Computed values

* atomic H adsorbed on Si-terminated tetragonal WSi2(112) precovered with 5.6 I per nm², 1.24 nm² cell: optB88-vdW//rev-vdW-DF2 (remark: the same calculation in rev-vdW-DF2 missed its lab check on clean surfaces; the surface itself rearranges; the layer has a lower arrangement that the search missed; may include a further rebuilding of the surface) formation energy referenced to gas-phase H2 -0.19 eV, weakening of adsorption relative to the clean surface (positive if weaker) 0.39 eV
* HCOO/Rh(211) with 1.7 EtCp nm⁻² preadsorbed, slab cell with a surface area of 1.78 nm²: optB88-vdW//rev-vdW-DF2 (remark: the same calculation in rev-vdW-DF2 missed its lab check on clean surfaces) formation energy relative to H2O(g), CH4(g) and H2(g) 0.39 eV
* adsorbed Ni(CH3)Cl on Al-terminated NiAl(100): RPBE//rev-vdW-DF2 (remark: the same calculation in rev-vdW-DF2 missed its lab check) E_f (vs. Ni(s), CH4(g), HCl(g), H2(g)) -1.68 eV
* La substituting for Si near the a-La2O3/a-SiO2 interface, 6.1 Å into the amorphous SiO2 from interface 1, at a site bonded to 4 O, Fermi level at the VBM of amorphous La2O3, against double hcp La and Si: HISS (remark: one site in one model; a hybrid's energy for a metal is a doubtful reference; not checked against measurements) defect formation energy E_f for q = -1 3.10 eV
* Al(N(CH3)2)(iPr-amd) adsorbed on Al-terminated Ni2Al3(10-11), iPr-amd: N,N'-diisopropylacetamidinate: optB88-vdW//rev-vdW-DF2 (remark: the same calculation in rev-vdW-DF2 missed its lab check) E_f (vs. Al(s), CH4(g), NH3(g), H2(g)) 4.69 eV
* vacant Si site near the interface of SiO2 on 4H-SiC(1-100), 0.2 Å into the 4H-SiC from interface 2, at a site bonded to 3 C + 1 O, Fermi level at the VBM of 4H-SiC, against Si: HISS (remark: one site in one model; a broken-symmetry spin state; not checked against measurements) defect formation energy E_f for q = -1 10.92 eV
* H adatom on Ru(10-15) precovered with 17.7 Si atoms per nm², slab cell with a surface area of 1.35 nm²: rev-vdW-DF2 (remark: this method missed its lab check on clean surfaces; the surface itself rearranges; the layer rearranges into a lower form than its reference; the layer is metastable) formation energy referenced to gas-phase H2 -0.73 eV, weakening of adsorption relative to the clean surface (positive if weaker) -0.09 eV
* O vacancy near the interface of nitrided SiO2 on Si0.75Ge0.25(110) strained to Si, SiO2 (amorphous), 3.4 Å in from interface 1, site with silicon coordination 2, μ_e at the Si0.75Ge0.25 valence band top, energy referred to O2 molecules: r²SCAN (remark: one site in one model; not checked against measurements) defect formation energy E_f for q = +2 8.21 eV, defect formation energy E_f for q = +1 7.70 eV, defect formation energy E_f for q = 0 5.67 eV